Computed values

HSE run on rutile tin(IV) oxide, Tc-for-Sn substitution (Tc_Sn), charge +1, spin 1, about C2h symmetry, nucleus: Sn with 6 O at 2.05 to 2.13 Å, 3.2 Å from the atom with the most spin, mean of 2 alike (remark: the isotropic part lacks core polarization) finished: a_iso(¹¹⁹Sn) = -302 MHz, ¹¹⁹Sn dipolar hyperfine coupling T (A∥ = a_iso + 2T) = -7.93 MHz